Calculated properties

Crystal & Case & Theory & Remark & log10 k$_{fwd}$ [s⁻¹] at 125 °C & log10 k$_{fwd}$ [s⁻¹] at 400 °C & log10(reverse rate / 1 s⁻¹) at 125 °C & log10(reverse rate / 1 s⁻¹) at 400 °C \\
\hline
SiO2 on Si(001) (model 3) & Si dangling bond (backed by three Si, a centre of the Pb family) near the interface, 0.9 Å into the Si from interface 1, total charge 0, reaction: Si-F → bare Si + F in a nearby bond & HISS + transition-state theory with a kT/h prefactor & one path at one site in one model; more than one step, with one saddle converged; a lower spin state wasn't relaxed; not checked against measurements & -27.7 & -10.9 & -4.2 & 3.0 \\